Computed values

Compound & Symmetry & Case & Functional & Work function [eV] \\
\hline
purple plague (AuAl2) & Fm-3m & (311) surface, 5.4 Å film & HSE06 & 4.46 \\
Fe$_2$Co & No. 164 & (10$\bar{1}$0) surface, film 10.3 angstroms in thickness & PBEsol & 4.38 \\